crystal & symmetry & system & theory & remark & theoretical bandgap [eV] & experiment \\
\hline
orthorhombic WMoRuNi & Pmm2, orthorhombic & - & rSCAN & - & 0.0 & - \\
monoclinic Ca4Au2O & P21/m, monoclinic & - & HSE06 & - & 0.0 & - \\
SrPbCl6 & R-3m & on the lattice of SrPtCl6 & rVV10 & - & 0.3 & - \\
hexagonal VCo3 & P63/mmc, hexagonal & - & HISS & - & 0.0 & - \\
ScAuAl & P-62c & +1.6% biaxial strain in the (10-10) plane, other dimensions held & HSE06 & - & 0.0 & - \\
orthorhombic Sn2SeTe & Pmn21, orthorhombic & +0.8% [100] uniaxial strain & LDA & - & 0.4 & - \\
rhombohedral K2MnGeF6 & R-3, rhombohedral & -1% isotropic strain within the (0001) plane & GW (G0W0 from HSE06) & - & 5.8 & - \\
tetragonal Lu2NbVO8 & I-4m2, tetragonal & - & HSE06 & - & 5.0 & - \\
Ag2B2SSe3 & C2 & C2 order with 50% unlike pairs & PBEsol & - & 1.5 & - \\
half-Heusler TiNiGe & F-43m, cubic & +2.4% strain along [111], no Poisson relaxation & SCAN & - & 0.7 & - \\
Ag2GeTe3 & Cmc21 & -4.5% biaxial strain in the (100) plane, other dimensions held & HSE06 & - & 0.9 & unstrained Ag2GeTe3 (phase not stated): band gap = 0.25 eV (thermal gap, transport) \\
VS & P63mc & - & PBEsol & - & 0.0 & - \\
orthorhombic MgTeMoO6 & P21212, orthorhombic & +3% (001) biaxial strain, out-of-plane dimension fixed & HSE06 & - & 4.3 & - \\
rhombohedral Mo3Se4 & R-3m, rhombohedral & - & SOGGA & not the ground state & 0.0 & Mo3Se4 (Chevrel phase, R-3): band gap = 0 eV (a metal, no gap) \\
tetragonal BaPt3B & P4mm, tetragonal & - & AM05 & - & 0.0 & - \\
orthorhombic AgBiSb2Te4 & Cmmm, orthorhombic & - & HSE06 & - & 0.0 & - \\